First-principles data

Task: estimate the PBEsol on r2SCAN+rVV10 geometries result for a short-circuited TaN(111)/Hf0.5Zr0.5O2(001)/TaN(111) capacitor with a polar Pca2_1 film and Ta-terminated electrodes (8 cation planes thick, ordered alloy, rock-salt TaN strained to fit the film, abrupt single-domain model, polarization counted from cubic fluorite, with 1/2 O removed and 1/2 N added for each outermost cation at its top interface, polarized toward the top interface) (remark: not checked against measurements; an electrode reconstructed; a band edge is near the Fermi level in r2SCAN+rVV10, so carriers may spill into the film; electrons in the film probably pin an interface's barrier; an electrode reconstructed in the reference capacitor).
Answer: shift of the top interface's electron barrier from the stoichiometric interface's -1.40 eV